Computed values

At the hybrid DFT (HSE06) level, the (11-20) surface plane of La2ZnPtO6 (R-3) (thickness t = 8.5 Å) shows a surface energy of 1.24 J/m2.
At the DFT (r2SCAN) level, Ag3BiTe4 (Pmn2_1) shows a lattice constant a of 9.096 Å, a lattice constant b of 7.863 Å, a lattice constant c of 7.585 Å, a density of 6.385 g/cm³, a mean distance to the nearest neighbour of 2.773 Å and a shortest distance between two atoms of 2.744 Å.